Simulation summary

With HSE06+D3, we obtain for SiH₄ [I-43m] (remark: doubtful) a hole effective mass mh* harmonically averaged over directions of 1.394 m₀. Calculations on Cr2Se2ClI [Pmm2] (+3% biaxial strain in the (001) plane) with HSE12s yield a net spin moment of 1.0 Bohr magnetons per atom. With r2SCAN, we obtain for YPdCd [P-62m] an electronic DOS in a window of about ±0.2 eV centered on the Fermi energy of 0.717 states/eV per atom. Calculations on Mg2Zn3S2Se3 [Imm2] (-1% biaxial strain in the (010) plane) with r2SCAN yield an atomic volume of 22 Å³/atom. With LDA, we obtain for Sc₄GeSe₃ [Cmmm] a calculated energy gap of 0.0 eV. Calculations on Co₂PtAl₄ [R-3m] with HSE06 yield a stiffness matrix element C33 of 293.4 GPa, a stiffness matrix element C44 of 98.11 GPa, a νH of 0.248, an isotropic aggregate VP of 6.388 km s⁻¹, a polycrystalline transverse sound velocity of 3.698 km s⁻¹ and a Debye temperature (elastic) of 516.2 K. With PBEsol, we obtain for La₄Ag₂PbGa [R-3m] an atomic volume of 27 Å³/atom. With PBEsol, we obtain for NaLi₂Rh₃O₆ [R-3] a softest optical mode frequency at q = 0 (negative if unstable) of -61.89 1/cm, a ⟨ε∞⟩ of 6.985 and a mean long-wavelength refractive index of 2.643.